Simulation summary

[r2SCAN+rVV10] C10H10Br4MnN2 in C2/c: maximum spin moment within an atomic sphere = 4.48 μ_B
[HSE06 hybrid DFT] spinel cadmium iron oxide in Fd-3m: calculated energy band gap = 3.39 eV; vs observed: band gap = 2.3 eV
[r2SCAN meta-GGA] AmCuOTe in P4/nmm: volume-specific absorption cross-section σ_abs/V of a small sphere in H₂O (400–700 nm) = 3.0 μm²/μm³, volume-specific absorption cross-section σ_abs/V of a small sphere in H₂O (700–1350 nm) = 9.3 μm²/μm³
[r2SCAN meta-GGA] Ti4Zr3 in P63/m: Fermi-level DOS projected onto Zr 4d orbitals (per eV per Zr atom) = 0.68, Fermi-level DOS projected onto Ti 3d orbitals (per eV per Ti atom) = 0.94
[r2SCAN meta-GGA] Zn4Ca3 in Cmcm: nearest-neighbour Zn–Zn distance = 2.58 Å, Ca–Zn nearest-neighbor distance = 3.07 Å
[r2SCAN meta-GGA] DyCoSi in Pnma (remark: With all its spins parallel, the crystal lies 31 meV per spin above this order in r2SCAN, which is far less than in the model. So its spins don't follow the model, and none of these values can be relied on): average spin moment per Co atom including induced moments = 0.74 μ_B
[r2SCAN meta-GGA] Al3Tm in Pm-3m: volume-specific absorption cross-section σ_abs/V of a small sphere in H₂O (400–700 nm) = 8.8 μm²/μm³, volume-specific absorption cross-section σ_abs/V of a small sphere in H₂O (700–1350 nm) = 5.4 μm²/μm³
[r2SCAN meta-GGA] Ga2Rh3Mg3B in P-62m: position of the reflectivity dip = 450 nm, R_min at the reflectivity dip = 49 %